With r2SCAN, we obtain for Al₁₆Pd₇Mg₆ [Fm3̄m] a cell volume per atom of 16 Å3/atom.

With r2SCAN, we obtain for Sc4PtCu2Zn [R-3m] an intraband plasma frequency of 3.90 eV, a root-mean-square Fermi velocity of 4.27 ×10⁵ m/s, a ρλ of 14.3 ×10⁻¹⁶ Ω m², a smallest intraband plasma frequency of 3.88 eV, a maximum plasma frequency of 3.91 eV and an electrical resistivity times electron mean free path (ρ·λ) for transport along the best axis of 14.2 ×10⁻¹⁶ Ω m².

Calculations on Pu₃SrRb₄O₁₂ [Im3̄m] with r2SCAN yield a m_e* of 3.40 mₑ.

Calculations on Ru₃La₅Ge₂ [I2₁3] with r2SCAN yield a CIELAB lightness L* of 79, an a* value of 0.00, a b* of 3 and a CIELAB chroma C* of 3.

Calculations on Sn₂Ag₂Sr [C2/m] with r2SCAN yield a ΔH_f of -0.4 eV/atom.

Calculations on PuRbGe₂Cl₈ [P1̄] with r2SCAN+U yield a magnitude of the spin contribution to the plutonium magnetic moment in the presence of SOC of 4.53 μB and a net spin magnetic moment including spin–orbit interaction of 4.85 μB per formula unit.

With r2SCAN, we obtain for Ga₂PdHf [P4/mmm] a minimum Hf–Ga interatomic distance of 2.85 Å and a minimum Pd–Ga interatomic distance of 2.85 Å.

With r2SCAN, we obtain for MgRuP [P4/nmm] a ΔH_f of -0.6 eV/atom.

Calculations on ordered Ba₀.₅Ca₀.₅Ag₂In [R3̄m] with r2SCAN yield an intraband plasma frequency of 4.82 eV, a root-mean-square Fermi velocity of 6.27 ×10⁵ m/s, a ρλ of 15.4 ×10⁻¹⁶ Ω m², a smallest intraband plasma frequency of 2.71 eV, a maximum plasma frequency of 5.58 eV and an electrical resistivity times electron mean free path (ρ·λ) for transport along the best axis of 12.2 ×10⁻¹⁶ Ω m².

Calculations on Sn₃La₅Ca [P6₃/mcm] with r2SCAN yield a relative change in magnetic moment per unit volumetric strain, (dM/M)/(dV/V) of 1.10 and a hydrostatic bulk modulus of 46.3 GPa.

With r2SCAN, we obtain for Ir₂RhCa₂ [Immm] a magnitude of the spin contribution to the rhodium magnetic moment in the presence of SOC of 0.41 μB.

With r2SCAN shifted to the HSE06 gap, we obtain for CaTlIO₆ [P3̄1c] an ordinary index n_o at 589 nm (E ⊥ c) of 1.99 and a n (E ∥ c, λ = 589 nm) of 1.89.